Simulation summary

DFT (r2SCAN) run on Ag at the Σ5 (310)[001] symmetric tilt grain boundary in bcc W, substituting on the most open W site, one solute atom per 0.79 nm² (remark: this method missed its lab check) finished: segregation energy from a substitutional site in bulk W (negative if bound) = -0.80 eV